Simulation summary

Ni2Co4Nb5Ti (space group Imm2) by r2SCAN meta-GGA (remark: doubtful: the cell and its end members may not have kept one structure) => enthalpy of mixing ΔH_mix from the Immm end members TiNb5Co6 and TiNb5Ni6 5.692 meV atom⁻¹